Crystal & System & Theory & Remark & Franck–Condon level for +1 → 0 above the valence band top of 4H-SiC [eV] & Lattice relaxation energy following the vertical +1 → 0 transition [eV] & Franck–Condon level for 0 → +1 above the valence band top of 4H-SiC [eV] & Lattice relaxation energy following the vertical 0 → +1 transition [eV] & Configuration-coordinate difference ΔQ between the +1 and 0 charge states [amu^½ Å] \\
\hline
Si on C's site near the interface of SiO2 on the polar faces of 4H-SiC & 6.4 Å into the 4H-SiC from interface 1, the Si face, (0001), of 4H-SiC against SiO2, at a site bonded to 4 Si & HSE06 & one site in one model; this method missed its lab check & 0.68 & 0.37 & 0.01 & 0.30 & 0.9 \\